{"formula": "Zn₅InTe", "sg": "P4/mmm, No. 123", "xc": "MACE-MPA-0 (machine-learned potential)", "elastic stiffness constant C11 [GPa]": 52.73, "elastic stiffness constant C12 [GPa]": 23.87, "elastic stiffness constant C13 [GPa]": 36.10, "elastic stiffness constant C33 [GPa]": 67.53, "elastic stiffness constant C44 [GPa]": -10.24}
{"formula": "NbTiSi", "sg": "P6̄2m, No. 189", "xc": "DFT (r2SCAN)", "density ρ [g/cc]": 5.901, "mean nearest-neighbor separation [angstrom]": 2.579, "a-axis length [angstrom]": 6.799, "cell parameter along the c axis [angstrom]": 3.560, "mean Nb-site bond distance (CN = 11) [angstrom]": 2.870}
{"formula": "Ru₂GeO", "sg": "R3m, No. 160", "xc": "hybrid DFT (HSE06)", "E_f [eV per atom]": -0.2}
{"formula": "ScFClI", "sg": "R3m, No. 160", "xc": "HISS", "calculated smallest valence-to-conduction band gap at the same k-point [eV]": 2.890}